{"formula": "Ni4Ag2Si7", "sg": "C2/m", "xc": "r²SCAN", "plasma frequency ω_p [eV]": 3.99, "Fermi velocity v_F (rms) [×10⁵ m/s]": 7.79, "ρ·λ [×10⁻¹⁶ Ω m²]": 25.5, "min. plasma freq. [eV]": 2.51, "largest principal plasma frequency [eV]": 5.65, "ρλ product along the best axis [×10⁻¹⁶ Ω m²]": 13.0}
{"formula": "Sr2RhAuAl4", "sg": "Amm2", "xc": "r²SCAN", "mean Sr Bader volume [Å³]": 20.6, "mean Rh Bader volume [Å³]": 36.8, "mean Au Bader volume [Å³]": 37.5, "mean Al Bader volume [Å³]": 16.5}
{"formula": "SrBiIn2O6", "sg": "R3", "xc": "r²SCAN", "in-plane electron effective mass m*_ab [m₀]": 2.9, "c-axis electron effective mass [m₀]": 3.4}
{"formula": "(NH4)3Al2(PO4)3", "sg": "C2/c", "xc": "r2SCAN shifted to the HSE06 gap", "static refractive index n(0)": 1.57, "electronic dielectric constant": 2.45, "n(589 nm)": 1.58, "birefringence Δn at long wavelengths": 0.023, "double refraction for 589 nm light": 0.024, "Abbe number (ν_d)": 86}
{"formula": "CaLa2VO6", "sg": "P21/c", "xc": "r2SCAN+U", "mean Bader effective charge Q_B of Ca [e]": 1.53, "mean Bader effective charge Q_B of La [e]": 2.13, "mean Bader effective charge Q_B of V [e]": 2.22, "mean Bader effective charge Q_B of O [e]": -1.34}
{"formula": "SrZn2In2", "sg": "I4/mmm", "xc": "r²SCAN", "mean Sr Bader volume [Å³]": 21.0, "mean Zn Bader volume [Å³]": 20.9, "mean In Bader volume [Å³]": 29.1}
{"formula": "Ca3AlP3", "sg": "P21/c", "xc": "r²SCAN", "VB1–VB2 splitting [eV]": 0.00}
{"formula": "Rb2PbCd2Se4", "sg": "C2/m", "xc": "r2SCAN+rVV10", "calculated lowest direct bandgap [eV]": 2.20, "calculated fundamental gap including spin–orbit effects [eV]": 1.56}